Calculated properties

Q: What does DFT-r2SCAN give for a Ga atom (neighbours O at 1.88, 1.94, 1.95 and 2.31 Å; nearest metal In at 2.93 Å; 1.95 Å from the defect) with the most spin in its sphere at an O vacancy holding one H (charge 0; as H on metal; the missing O was bonded to 1 In and 2 Ga; nearest metals Ga at 1.9 Å, In at 2.1 Å, Ga at 2.1 Å, Ga at 3.1 Å and Ga at 3.6 Å) in amorphous In-Ga mixed oxide with a molar In-to-Ga ratio of 1:5 (remark: a learned potential made the glass; this form is never the stable one in HSE06)?
A: The net s spin on the atom (in its PAW sphere) is 0.116 electrons, the net p spin on the atom (in its PAW sphere) is 0.088 electrons and the net d spin on the atom (in its PAW sphere) is 0.008 electrons.

Q: What does HSE06 on r2SCAN geometries give for an O atom (neighbours Ga at 1.86 Å (which has 4 O), Ga at 1.91 Å (4 O), In at 2.30 Å (5 O); 3.17 Å from the defect) at an O vacancy (charge +1; the missing O was bonded to 1 In and 2 Zn; nearest metals Zn at 2.1 Å, Zn at 2.2 Å, In at 2.2 Å, Zn at 3.5 Å and In at 5.0 Å) in underdense amorphous InGaZnO₄ of density 5.24 g/cm³ (remark: a learned potential made the glass; this form is never the stable one in HSE06)?
A: The net s spin on the atom (in its PAW sphere) is 0.006 electrons and the net p spin on the atom (in its PAW sphere) is 0.032 electrons.

Task: estimate the LAK on r2SCAN geometries result for an H atom (neighbours Zn at 1.72 Å (which has 5 O), Zn at 1.81 Å (4 O); nearest O at 2.49 and 2.53 Å) with the most spin in its sphere at interstitial H (charge 0; as H on metal; nearest metals Zn at 1.7 Å, Zn at 1.8 Å, Ga at 3.2 Å, Ga at 3.3 Å and Ga at 3.3 Å) in amorphous Ga-Zn mixed oxide with a molar Ga-to-Zn ratio of 1:1 (remark: a learned potential made the glass; the structure isn't a minimum in HSE06; this form is never the stable one in HSE06).
Answer: net s spin on the atom (in its PAW sphere) 0.185 electrons

Q: What does LAK on r2SCAN geometries give for an In atom (neighbours O at 2.08, 2.08, 2.09, 2.10 and 2.26 Å; nearest metal Ga at 3.29 Å; 6.06 Å from the defect) at an O vacancy holding one H (charge 0; as H on metal; the missing O was bonded to 2 In and 1 Ga; nearest metals Ga at 1.8 Å, In at 2.3 Å, In at 2.6 Å, In at 3.7 Å and In at 3.7 Å) in amorphous In-Ga oxide (In:Ga = 1:1) (remark: a learned potential made the glass; it may ionize in a larger cell; this form is never the stable one in HSE06)?
A: The net s spin on the atom (in its PAW sphere) is 0.003 electrons, the net p spin on the atom (in its PAW sphere) is 0.001 electrons and the net d spin on the atom (in its PAW sphere) is 0.000 electrons.

Task: estimate the HSE06 on r2SCAN geometries result for a Ga atom (neighbours O at 1.85, 1.87 and 1.91 Å; H at 1.85 Å; nearest metal Ga at 2.72 Å; 1.8 Å from the defect) at an O vacancy holding one H (charge 0; as H on metal; the missing O was bonded to 1 Ga and 3 Zn; nearest metals Ga at 1.8 Å, Zn at 1.9 Å, Zn at 2.4 Å, Zn at 2.7 Å and Ga at 2.9 Å) in amorphous In-Ga-Zn-O (In:Ga:Zn = 1:3:6) (remark: a learned potential made the glass; it may ionize in a larger cell; this form is never the stable one in HSE06).
Answer: net s spin on the atom (in its PAW sphere) 0.056 electrons, net p spin on the atom (in its PAW sphere) 0.044 electrons and net d spin on the atom (in its PAW sphere) 0.011 electrons

Task: estimate the DFT-r2SCAN result for an In atom (neighbours O at 2.02, 2.07, 2.18 and 2.42 Å; nearest metal In at 3.15 Å; 2.07 Å from the defect) with the most spin in its sphere at an O vacancy (charge +1; the missing O was bonded to 4 In; nearest metals In at 1.9 Å, In at 2.1 Å, In at 2.3 Å, In at 2.8 Å and Zn at 3.8 Å) in amorphous In-Ga-Zn-O (In:Ga:Zn = 3:1:1) (remark: a learned potential made the glass; the structure isn't a minimum in HSE06; this form is never the stable one in HSE06).
Answer: net s spin on the atom (in its PAW sphere) 0.067 electrons, net p spin on the atom (in its PAW sphere) 0.064 electrons and net d spin on the atom (in its PAW sphere) 0.006 electrons

Q: What does DFT-r2SCAN give for an In atom (neighbours O at 2.11, 2.12, 2.16, 2.22 and 2.29 Å; nearest metal In at 3.28 Å; 5.09 Å from the defect) at an O vacancy (charge +1; the missing O was bonded to 2 In and 1 Ga; nearest metals Ga at 1.9 Å, In at 2.7 Å, Ga at 3.0 Å, Ga at 3.2 Å and In at 3.2 Å) in amorphous In-Ga oxide (In:Ga = 1:2) (remark: a learned potential made the glass; it may ionize in a larger cell; this form is never the stable one in HSE06)?
A: The net s spin on the atom (in its PAW sphere) is 0.007 electrons, the net p spin on the atom (in its PAW sphere) is 0.001 electrons and the net d spin on the atom (in its PAW sphere) is 0.000 electrons.

Task: estimate the DFT-r2SCAN result for an In atom (neighbours O at 2.02, 2.09 and 2.16 Å; nearest metal In at 3.21 Å; 1.88 Å from the defect) with the most spin in its sphere at an O vacancy (charge +1; the missing O was bonded to 3 In; nearest metals In at 1.9 Å, In at 2.1 Å, In at 2.3 Å, In at 3.4 Å and In at 3.4 Å) in amorphous In-Ga mixed oxide with a molar In-to-Ga ratio of 2:1 (remark: a learned potential made the glass; this form is never the stable one in HSE06).
Answer: net s spin on the atom (in its PAW sphere) 0.095 electrons, net p spin on the atom (in its PAW sphere) 0.076 electrons and net d spin on the atom (in its PAW sphere) 0.005 electrons

Task: estimate the DFT-r2SCAN result for an O atom (neighbours Ga at 1.87 Å (which has 4 O), Ga at 1.88 Å (3 O), Zn at 2.08 Å (4 O), Zn at 2.23 Å (5 O); 3.48 Å from the defect) at an O vacancy holding one H (charge 0; as H on metal; the missing O was bonded to 3 Ga; nearest metals Ga at 1.7 Å, Ga at 2.2 Å, Ga at 2.4 Å, Ga at 3.1 Å and Zn at 3.5 Å) in amorphous Ga-Zn mixed oxide with a molar Ga-to-Zn ratio of 5:1 (remark: a learned potential made the glass; this form is never the stable one in HSE06).
Answer: net s spin on the atom (in its PAW sphere) 0.011 electrons and net p spin on the atom (in its PAW sphere) 0.054 electrons

Task: estimate the DFT-r2SCAN result for an O atom (neighbours Ga at 1.87 Å (which has 3 O), Ga at 1.88 Å (4 O), Ga at 1.89 Å (4 O); 3.4 Å from the defect) at an O vacancy holding one H (charge 0; as H on metal; the missing O was bonded to 3 Ga; nearest metals Ga at 1.7 Å, Ga at 1.9 Å, Ga at 2.5 Å, Ga at 3.3 Å and Ga at 3.3 Å) in amorphous Ga₂O₃ (remark: a learned potential made the glass; this form is never the stable one in HSE06).
Answer: net s spin on the atom (in its PAW sphere) 0.009 electrons and net p spin on the atom (in its PAW sphere) 0.052 electrons

Q: What does LAK on r2SCAN geometries give for an In atom (neighbours O at 2.09, 2.12, 2.19, 2.21 and 2.21 Å; nearest metal Ga at 3.03 Å; 4.35 Å from the defect) at an O vacancy (charge +1; the missing O was bonded to 2 Ga and 1 Zn; nearest metals Ga at 1.8 Å, Ga at 1.9 Å, Zn at 2.2 Å, Zn at 3.6 Å and Zn at 3.7 Å) in amorphous In-Ga-Zn-O (In:Ga:Zn = 1:4:1) (remark: a learned potential made the glass; this form is never the stable one in HSE06)?
A: The net s spin on the atom (in its PAW sphere) is 0.003 electrons, the net p spin on the atom (in its PAW sphere) is 0.001 electrons and the net d spin on the atom (in its PAW sphere) is 0.000 electrons.

Task: estimate the LAK on r2SCAN geometries result for an In atom (neighbours O at 2.06, 2.16, 2.18 and 2.29 Å; nearest metal Zn at 3.00 Å; 2.11 Å from the defect) with the most spin in its sphere at an O vacancy (charge +1; the missing O was bonded to 3 In and 1 Zn; nearest metals Zn at 2.0 Å, In at 2.1 Å, In at 2.6 Å, In at 3.1 Å and Zn at 3.6 Å) in amorphous In-Ga-Zn oxide (In:Ga:Zn = 4:2:3) (remark: a learned potential made the glass; it may ionize in a larger cell; this form is never the stable one in HSE06).
Answer: net s spin on the atom (in its PAW sphere) 0.091 electrons, net p spin on the atom (in its PAW sphere) 0.050 electrons and net d spin on the atom (in its PAW sphere) 0.006 electrons

Q: What does DFT-r2SCAN give for an In atom (neighbours O at 2.05, 2.06, 2.08 and 2.11 Å; nearest metal Zn at 3.23 Å; 2.56 Å from the defect) at an O vacancy holding two H (charge +1; as two H on metals; the missing O was bonded to 2 In and 1 Ga; nearest metals Ga at 1.7 Å, In at 2.1 Å, Zn at 3.1 Å, In at 3.3 Å and Zn at 3.3 Å) in amorphous In-Ga-Zn-O (In:Ga:Zn = 5:1:6) (remark: a learned potential made the glass; the structure isn't a minimum in HSE06; this form is never the stable one in HSE06)?
A: The net s spin on the atom (in its PAW sphere) is -0.002 electrons, the net p spin on the atom (in its PAW sphere) is -0.002 electrons and the net d spin on the atom (in its PAW sphere) is 0.001 electrons.

Q: What does HSE06 on r2SCAN geometries give for an In atom (neighbours O at 2.07, 2.14, 2.14, 2.21 and 2.31 Å; nearest metal Ga at 2.96 Å; 5.26 Å from the defect) at an O vacancy (charge +1; the missing O was bonded to 1 In, 2 Ga and 1 Zn; nearest metals Ga at 1.8 Å, In at 1.9 Å, Ga at 2.1 Å, Zn at 2.5 Å and Zn at 3.5 Å) in amorphous In-Ga-Zn-O (In:Ga:Zn = 1:2:1) (remark: a learned potential made the glass; this form is never the stable one in HSE06)?
A: The net s spin on the atom (in its PAW sphere) is 0.004 electrons, the net p spin on the atom (in its PAW sphere) is 0.002 electrons and the net d spin on the atom (in its PAW sphere) is 0.001 electrons.

Task: estimate the HSE06 on r2SCAN geometries result for an O atom (neighbours In at 2.12 Å (which has 5 O), In at 2.22 Å (5 O), In at 2.24 Å (6 O), In at 2.36 Å (4 O); 3.19 Å from the defect) at an O vacancy (charge +1; the missing O was bonded to 1 In and 2 Ga; nearest metals Ga at 1.8 Å, In at 1.9 Å, Ga at 2.8 Å, Ga at 3.2 Å and Ga at 3.6 Å) in amorphous In-Ga-Zn-O (In:Ga:Zn = 2:3:1) (remark: a learned potential made the glass; this form is never the stable one in HSE06).
Answer: net s spin on the atom (in its PAW sphere) 0.005 electrons and net p spin on the atom (in its PAW sphere) 0.057 electrons

Task: estimate the LAK on r2SCAN geometries result for an O atom (neighbours Zn at 1.91 Å (which has 4 O), Zn at 1.97 Å (4 O), Zn at 1.99 Å (4 O), Zn at 2.00 Å (4 O); 2.66 Å from the defect) at interstitial H (charge 0; as H on metal; nearest metals Zn at 1.8 Å, Zn at 1.8 Å, Zn at 2.6 Å, Zn at 2.7 Å and Zn at 3.1 Å) in amorphous Ga-Zn mixed oxide with a molar Ga-to-Zn ratio of 1:5 (remark: a learned potential made the glass; the structure isn't a minimum in HSE06; this form is never the stable one in HSE06).
Answer: net s spin on the atom (in its PAW sphere) 0.002 electrons and net p spin on the atom (in its PAW sphere) 0.067 electrons

Task: estimate the HSE06 on r2SCAN geometries result for an O atom (neighbours Ga at 1.91 Å (which has 3 O), Ga at 1.92 Å (4 O), Ga at 1.92 Å (4 O), Zn at 2.36 Å (4 O); 3.17 Å from the defect) at an O vacancy (charge +1; the missing O was bonded to 2 Ga and 1 Zn; nearest metals Zn at 1.6 Å, Ga at 1.7 Å, Ga at 2.7 Å, Ga at 3.2 Å and Ga at 3.5 Å) in amorphous Ga-Zn mixed oxide with a molar Ga-to-Zn ratio of 2:1 (remark: a learned potential made the glass; this form is never the stable one in HSE06).
Answer: net s spin on the atom (in its PAW sphere) 0.004 electrons and net p spin on the atom (in its PAW sphere) 0.055 electrons

Task: estimate the DFT-r2SCAN result for an O atom (neighbours Zn at 2.02 Å (which has 3 O), In at 2.05 Å (4 O), In at 2.07 Å (5 O); 2.37 Å from the defect) at an O vacancy holding two H (charge +1; as two H on metals; the missing O was bonded to 1 In and 3 Zn; nearest metals Zn at 1.8 Å, Zn at 1.9 Å, Zn at 2.1 Å, In at 2.6 Å and Ga at 3.2 Å) in amorphous In-Ga-Zn oxide (In:Ga:Zn = 1:1:4) (remark: a learned potential made the glass; this form is never the stable one in HSE06).
Answer: net s spin on the atom (in its PAW sphere) 0.006 electrons and net p spin on the atom (in its PAW sphere) 0.086 electrons